DFT results

r2SCAN+rVV10 gives W-doped 180° (100) domain wall (W on the Hf site) in the polar orthorhombic Pca2_1 phase of HfO<sub>2</sub> (defect of charge +2 at (0, 0, 0) in paraelectric parent coordinates, one per 51 Å² of wall, tetragonal pattern unreversed, polar layers unshifted) (remark: not checked against measurements; uncorrected for its images' field, which can attract the wall) a size of its energy difference between the two domains of 0.009 eV.
r2SCAN on r2SCAN+rVV10 geometries gives Mg in place of Hf at the 180° domain wall on (100) in polar orthorhombic (Pca21) HfO2 (with the tetragonal pattern kept and the polar layers in register, charge -2, defect at (0, 0, 0) of the non-polar parent's cell, one defect per 51 Å² of wall) (remark: not checked against measurements; uncorrected for its images' field, which can attract the wall) a size of its energy difference between the two domains of 0.007 eV.
LDA on r2SCAN+rVV10 geometries predicts that La-doped 180° (010) domain wall (La on the Hf site) in the polar orthorhombic Pca2_1 phase of Hf<sub>0.5</sub>Zr<sub>0.5</sub>O<sub>2</sub> (tetragonal pattern retained, polar layers in registry, alternating cation planes along c, -1% biaxial strain perpendicular to the polar axis, charge state -1, defect at fractional (0, 0, 0) of the non-polar parent, 53 Å² of wall area per defect) (remark: not checked against measurements; uncorrected for its images' field, which can attract the wall) has a size of its energy difference between the two domains of 0.000 eV.